{"formula": "Al6AsNP4", "sg": "No. 156", "xc": "LDA", "remark": "doubtful: it includes the strain energy of another functional's geometry", "formation energy from the elements [eV/atom]": -0.61}
{"formula": "Lu3AlTe6", "sg": "R-3", "xc": "MACE-MPA-0 (machine-learned potential)", "formation energy from the elements [eV/atom]": -1.08}
{"formula": "AuSnZn2", "sg": "No. 123", "xc": "RPA@r²SCAN", "remark": "doubtful: it includes the strain energy of another functional's geometry", "formation energy from the elements [eV/atom]": 0.01}
{"formula": "Cl6InMnV", "sg": "No. 149", "xc": "mBEEF", "formation energy from the elements [eV/atom]": -1.44}
{"formula": "Cd2PbSe3", "sg": "No. 156", "xc": "PET-OMAD-S (machine-learned potential)", "formation energy from the elements [eV/atom]": -0.46}
{"formula": "InSb", "sg": "No. 136", "xc": "r²SCAN+rVV10", "formation energy from the elements [eV/atom]": -0.12, "experiment": "InSb (F-43m): formation enthalpy = -30.5 kJ/mol (298.15 K)"}
{"formula": "CoMnPt2", "sg": "No. 139", "xc": "LDA", "remark": "not the ground state; doubtful: it includes the strain energy of another functional's geometry", "formation energy from the elements [eV/atom]": -0.07}
{"formula": "ZrNb3Os", "sg": "R3m", "xc": "MS-PBEl", "remark": "doubtful: it includes the strain energy of another functional's geometry", "formation energy from the elements [eV/atom]": -0.16}
{"formula": "CuLa2Si2", "sg": "No. 12", "xc": "PBEsol", "formation energy from the elements [eV/atom]": -0.68}
{"formula": "Al2C2NbZr3", "sg": "No. 156", "xc": "LAK", "remark": "doubtful: it includes the strain energy of another functional's geometry", "formation energy from the elements [eV/atom]": -0.68}
{"formula": "Mo2Se2SnTe4", "sg": "No. 156", "xc": "PBEsol", "remark": "doubtful: it includes the strain energy of another functional's geometry", "formation energy from the elements [eV/atom]": -0.12}
{"formula": "AuS2Sc", "sg": "No. 166", "xc": "PET-OMat-S (machine-learned potential)", "formation energy from the elements [eV/atom]": -0.93}
{"formula": "Li2SiTe4Zn", "sg": "No. 1", "xc": "PBEsol", "formation energy from the elements [eV/atom]": -0.40}
{"formula": "NbVO4", "sg": "Pmc21", "xc": "LDA", "remark": "doubtful: it includes the strain energy of another functional's geometry", "formation energy from the elements [eV/atom]": -2.67}
{"formula": "HfZr3SnO10", "sg": "R3m", "xc": "SCAN+rVV10", "remark": "doubtful: it includes the strain energy of another functional's geometry", "formation energy from the elements [eV/atom]": -3.41}
{"formula": "Al3As2N", "sg": "No. 156", "xc": "r2SCAN", "formation energy from the elements [eV/atom]": -0.56}
{"formula": "CCl6OTl4", "sg": "No. 160", "xc": "r²SCAN+rVV10", "formation energy from the elements [eV/atom]": -0.82}
{"formula": "Al2Co3Ti", "sg": "No. 123", "xc": "MACE-MPA-0 (machine-learned potential)", "formation energy from the elements [eV/atom]": -0.55}
{"formula": "AlC2GeTi4", "sg": "No. 187", "xc": "HSE06", "formation energy from the elements [eV/atom]": -0.90}
{"formula": "BaCaSc4O8", "sg": "F-43m", "xc": "HSE06", "formation energy from the elements [eV/atom]": -3.48}
{"formula": "InMg3Pb2Pd2Ru", "sg": "No. 38", "xc": "r²SCAN+rVV10+SOC", "formation energy from the elements [eV/atom]": -0.27}
{"formula": "AsCuSeTe", "sg": "No. 166", "xc": "rev-vdW-DF2", "formation energy from the elements [eV/atom]": -0.01}
{"formula": "CoMoNb2", "sg": "No. 123", "xc": "SCAN+rVV10", "formation energy from the elements [eV/atom]": -0.15}
{"formula": "FeIrNbNi", "sg": "No. 47", "xc": "PBEsol", "formation energy from the elements [eV/atom]": -0.35}